Calculated properties

According to r2SCAN+rVV10, monoclinic TaPaO₅ (#15) has a V_avg (vs. Li, lower cutoff 0.05 V) of 0.55 V, a lithium storage capacity with a lower cutoff voltage of 0.05 V of 545 mAh/g and a ΔV/V_0 after Li uptake to a lower cutoff of 0.05 V of 63 %.
At the r2SCAN+rVV10 level, Sc7U2S10 (Pm) shows a V_avg (vs. Li, lower cutoff 0.05 V) of 0.25 V, a lithium storage capacity with a lower cutoff voltage of 0.05 V of 482 mAh/g and a ΔV/V_0 after Li uptake to a lower cutoff of 0.05 V of 84 %.
At the DFT (r2SCAN) level, orthorhombic UCrS₃ (#62) shows a V_avg (vs. Li, lower cutoff 0.05 V) of 1.01 V, a lithium storage capacity with a lower cutoff voltage of 0.05 V of 416 mAh/g and a ΔV/V_0 after Li uptake to a lower cutoff of 0.05 V of 72 %.
According to DFT (r2SCAN), GeNb3S6 (P63/mcm) has a V_avg (vs. Li, lower cutoff 0.05 V) of 1.12 V, a lithium storage capacity with a lower cutoff voltage of 0.05 V of 776 mAh/g and a ΔV/V_0 after Li uptake to a lower cutoff of 0.05 V of 105 %.
According to r2SCAN+rVV10, tetragonal VPa₂O₆ (#136) has a V_avg (vs. Li, lower cutoff 0.05 V) of 0.36 V, a lithium storage capacity with a lower cutoff voltage of 0.05 V of 528 mAh/g and a ΔV/V_0 after Li uptake to a lower cutoff of 0.05 V of 61 %.
At the DFT (r2SCAN) level, fergusonite lanthanum niobate shows a V_avg (vs. Li, lower cutoff 0.05 V) of 0.70 V, a lithium storage capacity with a lower cutoff voltage of 0.05 V of 453 mAh/g and a ΔV/V_0 after Li uptake to a lower cutoff of 0.05 V of 41 %.
According to DFT (r2SCAN), monoclinic Cr₃RbS₅ (#12) has a V_avg (vs. Li, lower cutoff 0.05 V) of 1.20 V, a lithium storage capacity with a lower cutoff voltage of 0.05 V of 667 mAh/g and a ΔV/V_0 after Li uptake to a lower cutoff of 0.05 V of 106 %.
According to DFT (r2SCAN), monoclinic TiCr₂S₄ (#8) has a V_avg (vs. Li, lower cutoff 0.05 V) of 1.19 V, a lithium storage capacity with a lower cutoff voltage of 0.05 V of 765 mAh/g and a ΔV/V_0 after Li uptake to a lower cutoff of 0.05 V of 90 %.